Calculated properties

At the r2SCAN meta-GGA level, monoclinic OsCuBaO6 (C2, No. 5) shows an unsigned on-site spin magnetic moment (Cu, w/ SOC) of 0.52 Bohr magnetons.
At the r2SCAN meta-GGA level, tetragonal ZrAgLi2F8 (I-4, No. 82) shows a saturation magnetization of 0.085 T.
At the r²SCAN+rVV10 level, tetragonal UCs2S4 (I4/mmm, No. 139) shows an E_above_hull of 0.0 meV per atom, an atomisation energy per atom of 4.37 eV/atom, a density ρ of 4.54 g/cm3 and a ΔEf with SOC of -1.549 eV/atom.
According to r2SCAN meta-GGA, triclinic NpB12H12 (P1, No. 1) has a 1s orbital population per H atom (occupied states) of 0.9 and a DOS-weighted average of E − E_VBM over occupied H 1s states of -7.73 eV.
At the r2SCAN meta-GGA level, KCl2F8 (I422) shows a net spin moment of 0.1 μ_B/atom.
According to r²SCAN+U, Ca5VO6 (C2/m) has a ΔE to next VB (same spin) of 0.00 eV.
At the r²SCAN + spin-orbit coupling level, orthorhombic PbK2GeO4 (Pmn21, No. 31) shows a r2SCAN-calculated gap including spin-orbit effects of 3.42 eV.
According to r2SCAN meta-GGA, hexagonal FeNb6As2 (P-62m, No. 189) has an unscreened plasma frequency of 2.60 eV, a Fermi-surface rms average of vF of 2.48 ×10⁵ m/s, a ρ0 × λ of 19.6 ×10⁻¹⁶ Ω m², a ħω_p,min of 2.54 eV, a maximum Drude plasma frequency of 2.73 eV and a ρλ product along the best axis of 18.8 ×10⁻¹⁶ Ω m².
According to r2SCAN meta-GGA, orthorhombic Pt5PdTi2 (Pbam, No. 55) has a shortest Pd–Pt distance of 2.76 angstrom, a dNN(Pt–Pt) of 2.76 angstrom and a shortest Ti–Pt distance of 2.76 angstrom.
At the r²SCAN+rVV10 level, rhombohedral Tl4LiI5 (R-3m, No. 166) shows a mean atomic volume of 39 Å3/atom.
According to r2SCAN meta-GGA, Ta2FePd9 (P4/mmm) has a largest sphere-integrated spin magnetic moment of 3.45 Bohr magnetons.
At the r2SCAN meta-GGA level, tetragonal Ga2SiSe (I-42d, No. 122) shows a mn* parallel to the (001) plane of 0.25 m0 and an electron effective mass along the c axis of 0.21 m0.